formula, symmetry, method, ΔHf [eV atom⁻¹], measured
alpha-SnSe, Pnma, HSE06+D3, -0.51, formation enthalpy = -88.7 kJ/mol (298.15 K)